Computed values

* monoclinic AgBi2CuO4 (#12): GGA-PBEsol (remark: doubtful) ε_s 26.0